With PBE, we obtain for HfWO4 (P21) a minimum optical phonon frequency ω_min at the Γ point (imaginary modes negative) of 109.3 1/cm. Calculations on YGaAlN3 (P21, #4) with SevenNet-0 (machine-learned potential) yield a minimum optical phonon frequency ω_min at the Γ point (imaginary modes negative) of 127.2 1/cm. With SevenNet-0+D3(BJ) (machine-learned potential), we obtain for BiSbGa2Te6 (Pm, #6) a minimum optical phonon frequency ω_min at the Γ point (imaginary modes negative) of 24.24 1/cm. With PET-OMat-S (machine-learned potential), we obtain for HfTi2N3 (I4/mmm, #139) a minimum optical phonon frequency ω_min at the Γ point (imaginary modes negative) of 152.7 1/cm. With PET-OMat-S (machine-learned potential), we obtain for CoAuSi2 (Pmn21, #31) a minimum optical phonon frequency ω_min at the Γ point (imaginary modes negative) of 55.18 1/cm. With PET-MAD-S 1.6 (machine-learned potential), we obtain for ordered TlCl0.5Br0.5 (R-3m, #166) a minimum optical phonon frequency ω_min at the Γ point (imaginary modes negative) of 32.84 1/cm. Calculations on Mg2CdZnO4 (P4mm) with PBEsol yield a minimum optical phonon frequency ω_min at the Γ point (imaginary modes negative) of 92.41 1/cm and a direction-averaged optical dielectric constant of 4.550. Calculations on TiVC2 (P4/mmm, #123) with PBEsol yield a minimum optical phonon frequency ω_min at the Γ point (imaginary modes negative) of 291.5 1/cm. With MACE-MPA-0 (machine-learned potential), we obtain for AgCu2Al3O6 (C2/m, #12) a minimum optical phonon frequency ω_min at the Γ point (imaginary modes negative) of 78.50 1/cm. With MACE-MPA-0 (machine-learned potential), we obtain for AuGaAl (P4mm, #99) a minimum optical phonon frequency ω_min at the Γ point (imaginary modes negative) of 56.92 1/cm. With PBE, we obtain for Na3Ag2Cl5 (C2/m, #12) a minimum optical phonon frequency ω_min at the Γ point (imaginary modes negative) of 40.98 1/cm. Calculations on ordered AlAs0.5Sb0.5 (R3m, #160) with PET-OMat-S (machine-learned potential) yield a minimum optical phonon frequency ω_min at the Γ point (imaginary modes negative) of 58.85 1/cm.